{"formula": "surface reaction cyclo[C(CH₂CH₃)(SiI)CHCHCHCH](ads) → EtCp(ads) + SiI(ads) on CoSi₂(111) with Si termination", "xc": "harmonic transition-state theory on r2SCAN+rVV10//rev-vdW-DF2", "remark": "the same calculation in rev-vdW-DF2 missed its lab check on barriers", "decadic logarithm of the forward rate coefficient in s⁻¹ at 200 °C": 3.5, "decadic logarithm of the forward rate coefficient in s⁻¹ at 300 °C": 5.5, "decadic logarithm of the forward rate coefficient in s⁻¹ at 400 °C": 6.8, "log10 of the reverse rate coefficient in s⁻¹ per surface site at 300 °C, for unit coverages of the reacting species": 0.0}
{"formula": "Co(CH₂CHCH₂)(CO)₃* + O* → Co(CH₂CHCH)(CO)₃* + OH* step on the (0001) surface of Co", "xc": "harmonic transition-state theory on r2SCAN+rVV10//rev-vdW-DF2", "remark": "the same calculation in rev-vdW-DF2 missed its lab check on barriers; its magnetic state may differ from rev-vdW-DF2's", "log10 of the forward rate constant in s⁻¹ at 200 °C, per site at unit coverages": 4.7, "log10 of the forward rate constant in s⁻¹ at 300 °C, per site at unit coverages": 6.2, "log10 of the forward rate constant in s⁻¹ at 400 °C, per site at unit coverages": 7.3, "log10 of the reverse rate coefficient in s⁻¹ per surface site at 300 °C, for unit coverages of the reacting species": 2.0}
{"formula": "the reaction cyclo[CH(SiH)CHCHCHCH]* → cyclo[CH(Si)CHCHCHCH]* + H* on Si-terminated tetragonal MoSi2(112)", "xc": "harmonic transition-state theory on RPBE//rev-vdW-DF2", "remark": "the surface itself rearranges; the barrier may be too low, as DFT didn't follow the whole path", "decadic logarithm of the forward rate coefficient in s⁻¹ at 200 °C": 7.0, "decadic logarithm of the forward rate coefficient in s⁻¹ at 300 °C": 8.2, "decadic logarithm of the forward rate coefficient in s⁻¹ at 400 °C": 9.1, "log10 of the reverse rate coefficient in s⁻¹ per surface site at 300 °C, for unit coverages of the reacting species": 4.0}
{"formula": "C₂H₄* → CH₂CH* + H* on C49 TiSi₂(021) (Si-terminated, a < c < b setting)", "xc": "harmonic transition-state theory on r2SCAN+rVV10//rev-vdW-DF2", "remark": "the same calculation in rev-vdW-DF2 missed its lab check on barriers", "decadic logarithm of the forward rate coefficient in s⁻¹ at 200 °C": 4.8, "decadic logarithm of the forward rate coefficient in s⁻¹ at 300 °C": 6.2, "decadic logarithm of the forward rate coefficient in s⁻¹ at 400 °C": 7.2, "log10 of the reverse rate coefficient in s⁻¹ per surface site at 300 °C, for unit coverages of the reacting species": 5.1, "log10 of the reactive sticking coefficient at 300 °C": 0.0}
{"formula": "Al(CH₃)Cl(a) → Al(CH₃)(a) + Cl(a) on IrAl(110)-Al/Ir", "xc": "harmonic transition-state theory on optB88-vdW//rev-vdW-DF2", "remark": "the same calculation in rev-vdW-DF2 missed its lab check on barriers", "decadic logarithm of the forward rate coefficient in s⁻¹ at 200 °C": 10.0, "decadic logarithm of the forward rate coefficient in s⁻¹ at 300 °C": 10.5, "decadic logarithm of the forward rate coefficient in s⁻¹ at 400 °C": 10.8, "log10 of the reverse rate coefficient in s⁻¹ per surface site at 300 °C, for unit coverages of the reacting species": 11.4}
{"formula": "decomposition of surface-bound B2 to 2 surface-bound boron atoms on the Mo(321) facet", "xc": "harmonic transition-state theory on rev-vdW-DF2", "remark": "this method missed its lab check on barriers", "decadic logarithm of the forward rate coefficient in s⁻¹ at 200 °C": 1.8, "decadic logarithm of the forward rate coefficient in s⁻¹ at 300 °C": 3.8, "decadic logarithm of the forward rate coefficient in s⁻¹ at 400 °C": 5.2, "log10 of the reverse rate coefficient in s⁻¹ per surface site at 300 °C, for unit coverages of the reacting species": 5.2}
{"formula": "AlF₂* dissociation to AlF* + F* on the (110) face of the γ phase of TiAl, Al-terminated", "xc": "harmonic transition-state theory on rev-vdW-DF2", "remark": "this method missed its lab check on barriers", "decadic logarithm of the forward rate coefficient in s⁻¹ at 200 °C": 6.7, "decadic logarithm of the forward rate coefficient in s⁻¹ at 300 °C": 7.8, "decadic logarithm of the forward rate coefficient in s⁻¹ at 400 °C": 8.6, "log10 of the reverse rate coefficient in s⁻¹ per surface site at 300 °C, for unit coverages of the reacting species": 11.0}
{"formula": "reaction Co(Me-amd)2* → Co(CH3NC(CH3)NCH2)(Me-amd)* + H* on Al/Co-terminated CoAl(110)", "case": "Me-amd: N,N'-dimethylacetamidinate", "xc": "harmonic transition-state theory on optB88-vdW//rev-vdW-DF2", "remark": "the same calculation in rev-vdW-DF2 missed its lab check on barriers", "decadic logarithm of the forward rate coefficient in s⁻¹ at 200 °C": 6.9, "decadic logarithm of the forward rate coefficient in s⁻¹ at 300 °C": 7.9, "decadic logarithm of the forward rate coefficient in s⁻¹ at 400 °C": 8.6, "log10 of the reverse rate coefficient in s⁻¹ per surface site at 300 °C, for unit coverages of the reacting species": 3.4, "log10 of the reactive sticking coefficient at 300 °C": 0.0}
{"formula": "SiH₄(a) → SiH₃(a) + H(a) on the Ru(0001) surface with a preadsorbed silicon density of 11.8 atoms/nm²", "case": "supercell area of 1.02 nm²", "xc": "harmonic transition-state theory on rev-vdW-DF2", "remark": "this method missed its lab check on clean surfaces' barriers; an adsorbed state may be short-lived; the layer has a lower arrangement that the search missed", "decadic logarithm of the forward rate coefficient in s⁻¹ at 200 °C": 9.4, "decadic logarithm of the forward rate coefficient in s⁻¹ at 300 °C": 9.7, "decadic logarithm of the forward rate coefficient in s⁻¹ at 400 °C": 10.0}
{"formula": "the reaction CH2CO* → CH2* + CO* on Ni(111)", "xc": "harmonic transition-state theory on RPBE//rev-vdW-DF2", "decadic logarithm of the forward rate coefficient in s⁻¹ at 200 °C": 11.1, "decadic logarithm of the forward rate coefficient in s⁻¹ at 300 °C": 11.5, "decadic logarithm of the forward rate coefficient in s⁻¹ at 400 °C": 11.8, "log10 of the reverse rate coefficient in s⁻¹ per surface site at 300 °C, for unit coverages of the reacting species": 2.2, "log10 of the reactive sticking coefficient at 300 °C": -2.8}
{"formula": "the reaction Cu(hfac)2* → Cu(CF3C(O)CC(CF3)O)(hfac)* + H* on Al-terminated θ-CuAl2(001) precovered with 21.9 Cu per nm²", "case": "1.83 nm² cell, hfac: hexafluoroacetylacetonate", "xc": "harmonic transition-state theory on optB88-vdW//rev-vdW-DF2", "remark": "the same calculation in rev-vdW-DF2 missed its lab check on clean surfaces' barriers; the surface itself rearranges; the layer rearranges into a lower form than its reference; it may split as it lands; counts from the reactant's rearranged layer; the layer is metastable; may be too fast, as any rise to the separated fragments isn't counted", "decadic logarithm of the forward rate coefficient in s⁻¹ at 200 °C": -1.8, "decadic logarithm of the forward rate coefficient in s⁻¹ at 300 °C": 0.6, "decadic logarithm of the forward rate coefficient in s⁻¹ at 400 °C": 2.4}
{"formula": "the reaction TaBr5* + AlH2* → TaBr4* + AlH2Br* on Al-terminated Al3Ta(110)", "xc": "harmonic transition-state theory on rev-vdW-DF2", "remark": "this method missed its lab check on barriers; only an estimate, as no saddle converged", "log10 of the forward rate constant in s⁻¹ at 200 °C, per site at unit coverages": 12.5, "log10 of the forward rate constant in s⁻¹ at 300 °C, per site at unit coverages": 12.5, "log10 of the forward rate constant in s⁻¹ at 400 °C, per site at unit coverages": 12.5, "log10 of the reverse rate coefficient in s⁻¹ per surface site at 300 °C, for unit coverages of the reacting species": -1.5}
{"formula": "reaction CO2* → CO* + O* on Al/Ni-terminated NiAl(110) precovered with 4.3 CO per nm²", "case": "supercell area of 0.94 nm²", "xc": "harmonic transition-state theory on r2SCAN+rVV10//rev-vdW-DF2", "remark": "the same calculation in rev-vdW-DF2 missed its lab check on clean surfaces' barriers; the saddle is mainly another motion than the bond's breaking", "decadic logarithm of the forward rate coefficient in s⁻¹ at 200 °C": 7.4, "decadic logarithm of the forward rate coefficient in s⁻¹ at 300 °C": 8.3, "decadic logarithm of the forward rate coefficient in s⁻¹ at 400 °C": 9.0, "log10 of the reverse rate coefficient in s⁻¹ per surface site at 300 °C, for unit coverages of the reacting species": -1.6}
{"formula": "CHCHCHCHC(ads) → CHCCHCHC(ads) + H(ads) on the W(110) surface", "xc": "harmonic transition-state theory on optB88-vdW//rev-vdW-DF2", "remark": "the same calculation in rev-vdW-DF2 missed its lab check on barriers", "decadic logarithm of the forward rate coefficient in s⁻¹ at 200 °C": 9.9, "decadic logarithm of the forward rate coefficient in s⁻¹ at 300 °C": 10.4, "decadic logarithm of the forward rate coefficient in s⁻¹ at 400 °C": 10.8, "log10 of the reverse rate coefficient in s⁻¹ per surface site at 300 °C, for unit coverages of the reacting species": 2.8}
{"formula": "cleavage of one Al–Cl bond in adsorbed Al(CH₃CH(CH₃)O)Cl₂ to give adsorbed Al(CH₃CH(CH₃)O)Cl and Cl on Al-terminated Al₃Ti(110)", "xc": "harmonic transition-state theory on rev-vdW-DF2", "remark": "this method missed its lab check on barriers", "decadic logarithm of the forward rate coefficient in s⁻¹ at 200 °C": 9.8, "decadic logarithm of the forward rate coefficient in s⁻¹ at 300 °C": 10.3, "decadic logarithm of the forward rate coefficient in s⁻¹ at 400 °C": 10.7, "log10 of the reverse rate coefficient in s⁻¹ per surface site at 300 °C, for unit coverages of the reacting species": 12.7, "log10 of the reactive sticking coefficient at 300 °C": 0.0}
{"formula": "CH₃NC(CH₃)O* + O* → CH₃C(O)NCH₂* + OH* step on the (111) surface of Rh", "xc": "harmonic transition-state theory on r2SCAN+rVV10//rev-vdW-DF2", "remark": "the same calculation in rev-vdW-DF2 missed its lab check on barriers; the slab's lower magnetic state isn't used", "log10 of the forward rate constant in s⁻¹ at 200 °C, per site at unit coverages": -1.0, "log10 of the forward rate constant in s⁻¹ at 300 °C, per site at unit coverages": 1.3, "log10 of the forward rate constant in s⁻¹ at 400 °C, per site at unit coverages": 3.0, "log10 of the reverse rate coefficient in s⁻¹ per surface site at 300 °C, for unit coverages of the reacting species": 1.6}
{"formula": "the reaction SiCl2N(CH3)2* → N(CH3)2* + SiCl2* on Si-terminated Mo3Si(110)", "xc": "harmonic transition-state theory on optB88-vdW//rev-vdW-DF2", "remark": "the same calculation in rev-vdW-DF2 missed its lab check on barriers", "decadic logarithm of the forward rate coefficient in s⁻¹ at 200 °C": 7.1, "decadic logarithm of the forward rate coefficient in s⁻¹ at 300 °C": 8.2, "decadic logarithm of the forward rate coefficient in s⁻¹ at 400 °C": 9.0, "log10 of the reverse rate coefficient in s⁻¹ per surface site at 300 °C, for unit coverages of the reacting species": 10.8}
{"formula": "the reaction CH3CH2CH* → CH3CH2C* + H* on N/Ti-terminated TiN(100)", "xc": "harmonic transition-state theory on rev-vdW-DF2", "remark": "this method missed its lab check on barriers", "decadic logarithm of the forward rate coefficient in s⁻¹ at 200 °C": 4.0, "decadic logarithm of the forward rate coefficient in s⁻¹ at 300 °C": 5.6, "decadic logarithm of the forward rate coefficient in s⁻¹ at 400 °C": 6.7, "log10 of the reverse rate coefficient in s⁻¹ per surface site at 300 °C, for unit coverages of the reacting species": 11.2}
{"formula": "the reaction SiH3Cl* → SiH3* + Cl* on Si-terminated MnP-type RhSi(011) (axes b < a < c)", "xc": "harmonic transition-state theory on optB88-vdW//rev-vdW-DF2", "remark": "the same calculation in rev-vdW-DF2 missed its lab check on barriers; the saddle is mainly another motion than the bond's breaking", "decadic logarithm of the forward rate coefficient in s⁻¹ at 200 °C": 12.1, "decadic logarithm of the forward rate coefficient in s⁻¹ at 300 °C": 12.1, "decadic logarithm of the forward rate coefficient in s⁻¹ at 400 °C": 12.1, "log10 of the reverse rate coefficient in s⁻¹ per surface site at 300 °C, for unit coverages of the reacting species": 2.7, "log10 of the reactive sticking coefficient at 300 °C": -0.1}
{"formula": "the reaction cyclo[C(CH2CH3)(O)CHCHCHCH]* + O* → cyclo[C(CH2CH3)(O)CHCCHCH]* + OH* on Ir(211)", "xc": "harmonic transition-state theory on RPBE//rev-vdW-DF2", "log10 of the forward rate constant in s⁻¹ at 200 °C, per site at unit coverages": -10.5, "log10 of the forward rate constant in s⁻¹ at 300 °C, per site at unit coverages": -6.5, "log10 of the forward rate constant in s⁻¹ at 400 °C, per site at unit coverages": -3.6, "log10 of the reverse rate coefficient in s⁻¹ per surface site at 300 °C, for unit coverages of the reacting species": -0.2}
{"formula": "dissociation of adsorbed CH₃NCCH₂ into adsorbed CH₂CNCH₂ and an adsorbed H atom on Si-terminated IrSi(011) (axes b < a < c)", "xc": "harmonic transition-state theory on optB88-vdW//rev-vdW-DF2", "remark": "the same calculation in rev-vdW-DF2 missed its lab check on barriers", "decadic logarithm of the forward rate coefficient in s⁻¹ at 200 °C": -0.4, "decadic logarithm of the forward rate coefficient in s⁻¹ at 300 °C": 1.9, "decadic logarithm of the forward rate coefficient in s⁻¹ at 400 °C": 3.5, "log10 of the reverse rate coefficient in s⁻¹ per surface site at 300 °C, for unit coverages of the reacting species": 8.0, "log10 of the reactive sticking coefficient at 300 °C": 0.0}
{"formula": "reaction AlH(Cp)* → AlH* + (Cp)* on Al/Sc-terminated Al3Sc(111)", "xc": "harmonic transition-state theory on RPBE//rev-vdW-DF2", "decadic logarithm of the forward rate coefficient in s⁻¹ at 200 °C": 5.2, "decadic logarithm of the forward rate coefficient in s⁻¹ at 300 °C": 6.6, "decadic logarithm of the forward rate coefficient in s⁻¹ at 400 °C": 7.5, "log10 of the reverse rate coefficient in s⁻¹ per surface site at 300 °C, for unit coverages of the reacting species": 5.9}
{"formula": "Mo(NH₂)I* decomposition to Mo(NH)I* + H* over Mo/N-terminated β-Mo₂N(001)", "xc": "harmonic transition-state theory on r2SCAN+rVV10//rev-vdW-DF2", "remark": "the same calculation in rev-vdW-DF2 missed its lab check on barriers; the program warned about an electronic state", "decadic logarithm of the forward rate coefficient in s⁻¹ at 200 °C": 1.5, "decadic logarithm of the forward rate coefficient in s⁻¹ at 300 °C": 3.6, "decadic logarithm of the forward rate coefficient in s⁻¹ at 400 °C": 5.1, "log10 of the reverse rate coefficient in s⁻¹ per surface site at 300 °C, for unit coverages of the reacting species": 1.5}
{"formula": "CH₂CCH(ads) → CH₂C(ads) + CH(ads) on NiSi(010) (Ni–Si termination, axis order b < a < c)", "xc": "harmonic transition-state theory on RPBE//rev-vdW-DF2", "decadic logarithm of the forward rate coefficient in s⁻¹ at 200 °C": -3.8, "decadic logarithm of the forward rate coefficient in s⁻¹ at 300 °C": -0.7, "decadic logarithm of the forward rate coefficient in s⁻¹ at 400 °C": 1.4, "log10 of the reverse rate coefficient in s⁻¹ per surface site at 300 °C, for unit coverages of the reacting species": -1.1}
{"formula": "reaction Si2H6* + I* → SiH3SiH2* + HI* on Si-terminated TaSi2(10-12) precovered with 6.5 I per nm²", "case": "supercell area of 1.53 nm²", "xc": "harmonic transition-state theory on r2SCAN+rVV10//rev-vdW-DF2", "remark": "the same calculation in rev-vdW-DF2 missed its lab check on clean surfaces' barriers; the surface itself rearranges; an adsorbed state may be short-lived; the barrier may be too high, as the path starts above the reactants' lowest state; the layer rearranges into a higher form than its reference, and a lower one may exist; the search may have missed a lower arrangement of the layer; only an estimate, as no saddle converged", "log10 of the forward rate constant in s⁻¹ at 200 °C, per site at unit coverages": -19.4, "log10 of the forward rate constant in s⁻¹ at 300 °C, per site at unit coverages": -14.3, "log10 of the forward rate constant in s⁻¹ at 400 °C, per site at unit coverages": -10.6, "log10 of the reverse rate coefficient in s⁻¹ per surface site at 300 °C, for unit coverages of the reacting species": -7.5}
{"formula": "reaction chain-C6* → CCCCC* + C* on Si-terminated tetragonal WSi2(112)", "case": "chain-C6: a chain of bare carbon atoms", "xc": "harmonic transition-state theory on r2SCAN+rVV10//rev-vdW-DF2", "remark": "the same calculation in rev-vdW-DF2 missed its lab check on barriers; the surface itself rearranges; only an estimate, as no saddle converged", "decadic logarithm of the forward rate coefficient in s⁻¹ at 200 °C": -7.3, "decadic logarithm of the forward rate coefficient in s⁻¹ at 300 °C": -3.6, "decadic logarithm of the forward rate coefficient in s⁻¹ at 400 °C": -1.0, "log10 of the reverse rate coefficient in s⁻¹ per surface site at 300 °C, for unit coverages of the reacting species": 2.3}